Simulation summary

zincblende AlAs, Sn-for-As substitution, defects of charge -1 at 1 × 10²⁰ cm⁻³, no scattering by free electrons or holes / HSE06 (partly with r²SCAN force constants) + T-matrix and Boltzmann transport (remark: the same calculation in r2SCAN missed its lab check on dopants that give free carriers; the defect's scattering is probably a little low) / defect contribution to the mean phonon scattering rate at 0.5 THz: 0.012 ns⁻¹ / defect contribution to the mean phonon scattering rate at 1 THz: 0.26 ns⁻¹ / defect contribution to the mean phonon scattering rate at 1.5 THz: 2.6 ns⁻¹ / defect contribution to the mean phonon scattering rate at 2 THz: 42 ns⁻¹ / defect contribution to the mean phonon scattering rate at 3 THz: 77 ns⁻¹ / defect contribution to the mean phonon scattering rate at 4 THz: 56 ns⁻¹
clean (110) facet of W, Mo(CO)6 adsorbed, 1.13 nm² supercell / transition-state theory on rev-vdW-DF2//r²SCAN+rVV10 (remark: this method missed its lab check on desorption; the adsorbed molecule has a nearly broken bond) / Ea(molecular desorption, 250 °C) in the Arrhenius rate law: 4.80 eV / lg(k_des/s⁻¹), molecular desorption, T = 150 °C: -37.3 / lg(k_des/s⁻¹), molecular desorption, T = 250 °C: -26.3 / lg(k_des/s⁻¹), molecular desorption, T = 350 °C: -18.9 / lg(k_des/s⁻¹), molecular desorption, T = 450 °C: -13.6
reaction Rh(EtCp)(chd)* → Rh(chd)* + (EtCp)* on Rh(211), chd: 1,3-cyclohexadiene / harmonic transition-state theory on optB88-vdW//rev-vdW-DF2 (remark: the same calculation in rev-vdW-DF2 missed its lab check on barriers; DFT didn't follow the whole path; the saddle is mainly another motion than the bond's breaking) / log10 k_fwd (s⁻¹) at 200 °C: 12.5 / log10 k_fwd (s⁻¹) at 300 °C: 12.6 / log10 k_fwd (s⁻¹) at 400 °C: 12.7 / log10 kb (s⁻¹ per site, unit coverages) at 300 °C: -1.6 / log10 of the fraction of gas-phase collisions with the surface that lead to reaction at 300 °C: 0.0
a free-standing (111) film of 8 cation layers cut from polar orthorhombic (Pca21) ZrO2, polar axis c, in-plane lattice relaxed, with areas as cut, bare / r²SCAN+rVV10 (remark: not checked against measurements) / avg. O bond length (O CN = 2, positive polar face): 2.01 Å / average net atomic charge (Bader) of oxygen with 2 cation neighbors at the polarization's positive face: -1.27 e / avg. O bond length (O CN = 3, positive polar face): 2.17 Å / average net atomic charge (Bader) of oxygen with 3 cation neighbors at the polarization's positive face: -1.34 e / avg. O bond length (O CN = 4, positive polar face): 2.22 Å / average net atomic charge (Bader) of oxygen with 4 cation neighbors at the polarization's positive face: -1.36 e
a-SiN:H ([H] = 20 at.%, cell composition Si₄₄N₆₂H₂₆), reaction Si-N + H2S → Si-SH + H-N of one molecule with one Si-N bond, lowest obtained in a survey of bonds of the same type / PBE0-D3(BJ) on r²SCAN+rVV10 geometries (remark: barely checked against measurements; the glass is a bond-switching model; probably about 0.2 eV too low, to judge by coupled cluster on molecules; includes a lasting rearrangement of the glass) / transition state energy ETS (referenced to the free gas and pristine glass): 0.01 eV
amorphous InGaZnO_x (In/Ga/Zn molar ratio 4/2/3), H atom (neighbours Ga at 1.73 Å (which has 4 O), In at 1.97 Å (5 O); nearest O at 2.65 and 2.66 Å) at an O vacancy holding one H (charge +1; as H on metal; the missing O was bonded to 2 In and 1 Ga; nearest metals Ga at 1.7 Å, In at 2.2 Å, In at 2.3 Å, Zn at 2.7 Å and Zn at 3.5 Å) / r2SCAN meta-GGA (remark: such values missed their lab check, which had only other elements; a learned potential made the glass) / electric quadrupole coupling constant C_Q of the ²H nucleus: 0.055 MHz / electric field gradient asymmetry parameter: 0.34
amorphous Si2N2O with 1.7 NH2, 3.4 OH and 3.4 NH per nm², etch step (*NH)2(*O)SiF + HF(g) → (*NH)(*O)SiF2 + *NH2 (HF breaking the Si-N back bond), at the Si that starts bonded to F at 1.59, O at 1.64, N at 1.69 and N at 1.71 Å, whose 1.71 Å bond breaks, 1.18 nm² cell / r²SCAN+rVV10 (remark: this method missed its lab check on barriers; its edge-sharing tetrahedra may be unusually reactive; one patch of a glass that a learned potential made; one site of one small amorphous model; the surface is metastable, as it has a lower form) / E_act (adsorbed reactants → TS): 0.94 eV / ΔE‡ measured from the separated reactants: 0.28 eV / reverse activation energy: 1.60 eV
Si-H scission by HF (aq., Si(SiH₃)(OH)₂-H cluster for Si), 3 additional explicit water molecules, 1 M etchant, associative mechanism / ωB97M-V/SMD//B3LYP-D4 (remark: this method missed its lab check) / gas-phase electronic contribution to the activation free energy at 25 °C: -13.2 kJ mol⁻¹ / continuum solvation contribution to the Gibbs energy of activation at 25 °C: 21.7 kJ mol⁻¹ / ΔZPE term of the free-energy barrier ΔG‡ at 25 °C: 4.4 kJ mol⁻¹ / thermal enthalpy term ΔH‡_therm of the Gibbs energy of activation at 25 °C: -2.3 kJ mol⁻¹ / entropic barrier −TΔS‡ at 25 °C: 53.8 kJ mol⁻¹
amorphous InGaZnO_x (In/Ga/Zn molar ratio 2/1/2), O atom (bonded to 3 In and 1 Zn; 2.59 Å from the defect) at interstitial H (charge -1; as a hydroxyl; nearest metals Ga at 2.3 Å, In at 2.4 Å, Zn at 2.7 Å, In at 2.7 Å and Zn at 2.8 Å) / r2SCAN meta-GGA (remark: not checked against measurements; a learned potential made the glass; it may ionize in a larger cell; metals trap two of the electrons, and in HSE06 such forms are almost never as stable as charge +1; without the cell's charged background, about 0.2 eV higher per unit of positive charge; with the core hole its sign may differ) / initial-state O 1s core-level binding energy shift relative to the O average in the defect-free film: -0.08 eV / defect-induced initial-state shift in the O 1s binding energy of the same atom: -0.14 eV
the aqueous cleavage of the Si-Sn bond of SiH2(OH)-SnH3 (a cluster model of SiGeSn) by OH⁻, 3 further explicit waters, etchant at 1 mol/L, associative path / DLPNO-CCSD(T)/CBS//B3LYP-D4 plus ωB97M-V/SMD solvation (remark: this method missed its lab check; the change with temperature is unreliable) / log10(k_Eyring/s⁻¹) per bond at 80 °C with 1 mol/L etchant: 3.7
amorphous InGaZnO4 (cooled at 270 K/ps), In atom (bonded to 5 O at 2.06 to 2.22 Å), defect-free, quenched sample 2 / LAK on r²SCAN geometries (remark: such values missed their lab check, which had only other elements; a learned potential made the glass) / QCC C_Q for In-115: 256 MHz
diamond cubic Si, In on a lattice site, charge 0, spin 1/2, about Cs symmetry, nucleus: Si with 4 Si at 2.35 to 2.36 Å, 6.14 Å from the atom with the most spin, mean of 2 alike / r²SCAN on HSE06 geometries (remark: the cell is far too small for this state) / site spin magnetisation (Voronoi-cell integration): 0.019 electrons
uncovered (0001) face of ruthenium, Mo atom (bonded to 6 F, and to Ru of the surface) of intact adsorbed MoF6, 0.99 nm⁻² coverage / r²SCAN ΔSCF on r²SCAN+rVV10 geometries (remark: not checked against measurements; at best metastable, as a reacted form is lower; less sure for a transition metal in a compound) / ΔBE(Mo 3d5/2) vs. Mo bonded to 6 F in gas-phase MoF₆, after adding the work function Φ of the adsorbate-free surface: -8.22 eV / initial-state (IS) shift of the Mo 3d5/2 core-electron binding energy from that of Mo attached to 6 F in gaseous MoF₆, corrected by adding the adsorbate-free surface's work function: -3.79 eV / screening contribution to the Mo 3d5/2 binding energy shift with respect to Mo bound to 6 F in gaseous MoF₆, with the work function of the adsorbate-free surface added: -4.43 eV
bare TiN(100), reaction MoCl5 → MoCl4* + Cl* at a full inhibitor layer of pivalic acid (bound by tBuCOOH → C5H9O2* + ½ H2; 3.9 per nm²), 1.78 nm² cell, gas at 10 Pa / transition-state theory on r²SCAN+rVV10 (remark: not checked against measurements; a product has no bond to the surface, and might desorb; an unconfirmed saddle; each molecule is taken to wait as the bound ion; the adsorbed precursor is ionized, so this holds only at about one per cell; the product can fall back, so it assumes a further step that takes 1 s; the reference layer relaxed to a lower form; with estimated vibrations) / log10 of the net rate per site in s⁻¹ at 250 °C, ignoring competing reactions: -3.5 / log10 of the net rate per site in s⁻¹ at 400 °C, ignoring competing reactions: -2.1 / log10 of the net rate per site in s⁻¹ at 550 °C, ignoring competing reactions: -3.9
reaction Al(CH3CH(CH2)CH3)2(EtCp)* → Al(CH3CH(CH2)CH3)(EtCp)* + CH3CH(CH2)CH3* on Al/Ir-terminated IrAl(110) / harmonic transition-state theory on rev-vdW-DF2 (remark: this method missed its lab check on barriers; only an estimate, as no saddle converged) / log10 k_fwd (s⁻¹) at 200 °C: 7.5 / log10 k_fwd (s⁻¹) at 300 °C: 8.6 / log10 k_fwd (s⁻¹) at 400 °C: 9.3 / log10 kb (s⁻¹ per site, unit coverages) at 300 °C: 4.1 / log10 of the fraction of gas-phase collisions with the surface that lead to reaction at 300 °C: 0.0
H₂O + SiF₃(OGe(OH)₃) → SiF₃(OH) + Ge(OH)₄ (in water), un-ionized molecules at 1 M in pure water, without explicit solvation / LC-ωPBE-D3(BJ)/SMD//B3LYP-D4 (remark: checked against only a few measurements) / free-energy change ΔG from reactants to products at 25 °C: -2.1 kJ mol⁻¹
dissociation of adsorbed NO into adsorbed N and O on Ni(111) / r²SCAN+rVV10//rev-vdW-DF2 (remark: the same calculation in rev-vdW-DF2 missed its lab check) / ETS − EIS, with the adsorbed reactant as initial state: 1.22 eV
the gas-phase dissociative ionization e⁻ + HfBr → Hf + Br⁺ + 2 e⁻ / PBE0-D3(BJ)//ωB97X-D3(BJ) (remark: not checked against measurements; includes a large, rough spin-orbit shift; an atom's spin-orbit lowering may be too small) / thermochemical threshold at 0 K: 16.09 eV
gas-phase dipolar dissociation e⁻ + Se(CF₃)₂ → Se(CF₃)⁻ + CF₃⁺ + e⁻ / B2GP-PLYP-D3(BJ)//ωB97X-D3(BJ) (remark: not checked against measurements) / thermochemical threshold at 0 K: 8.75 eV
the reaction CH3NH2* → CH2NH2* + H* on Si-terminated PtSi(011) (axes b < a < c) / r²SCAN+rVV10//rev-vdW-DF2 (remark: not checked against measurements) / ΔrE for separately adsorbed species: -0.12 eV
Y-doped wurtzite AlN (25% of cations replaced), dopants in full columns along [0001], Al₃₆Y₁₂N₄₈ periodic cell, no epitaxial constraint, relaxed lattice, free of domain walls / r2SCAN meta-GGA (remark: not checked against measurements) / e33: 1.76 C/m² / e31: -0.66 C/m² / e15: -0.41 C/m² / e31,f: -1.31 C/m²
gas-phase ion-pair formation e⁻ + Ir(acac)(CO) → Ir(acac)⁻ + CO⁺ + e⁻, acac: acetylacetonato / ωB97M-V//ωB97X-D3(BJ) (remark: not checked against measurements; a ground state's spin is unsure) / thermochemical threshold at 0 K: 16.39 eV
tetragonal SrTiO3 (space group I4/mcm), vacancy of O next to a vacancy of Sr, charge +1, spin 1/2, on the O site with 4 Sr and 2 Ti at a mean 2.49 Å, about C1 symmetry, nucleus: O with 2 Ti at 1.93 to 2.30 Å and 3 Sr at 2.58 to 2.94 Å, with the most spin, mean of 2 alike / HSE06 hybrid DFT (remark: this charge is never the stable one; some of the distortion may be the host's own) / l = 1 component of the spin population in the atom's PAW sphere: 0.413 electrons
the gas-phase dissociative electron attachment e⁻ + AlMe(nBu) → Al(nBu) + CH3⁻ / B2GP-PLYP-D3(BJ)//ωB97X-D3(BJ) (remark: not checked against measurements) / thermochemical threshold at 0 K: 1.94 eV